Calculated properties

When a Ta atom occupying a Zr lattice site (site 1 of 2) in Zr2GeSiO8 (I-4) (sublattice concentration 1/4) is calculated with DFT-PBEsol, the net spin moment of the cell is 0.999 μB.
We ran DFT-PBEsol on a Cl atom occupying a Te lattice site in a sheet of CuTe (6.25% Cl doping) and found that its height between the outermost atoms is 3.862 Å, its mean distance from the doped site to its 4 nearest neighbours is 2.462 Å and its change in area per atom is 0.476 %.